Simulation summary

InGaSe$_3$ in R32, rhombohedral was studied in PBE (remark: doubtful: it includes the strain energy of another functional's geometry), where its formation energy equals -0.42 eV atom⁻¹.